Calculated properties

Task: estimate the r²SCAN result for an interstitial iodine atom (I_{i}) in Pt (space group Fm-3m, No. 225) (in equilibrium with HI and H2 at 1 bar each, compound phases excluded) (remark: not checked against measurements; run without spin, though r2SCAN would give the crystal moments; the small cell strains the interstitial, raising its energy).
Answer: log10 of the solubility in I atoms per host atom (100 °C) -107.0, log10 of the solubility in I atoms per host atom (400 °C) -61.4 and log10 of the solubility in I atoms per host atom (800 °C) -40.2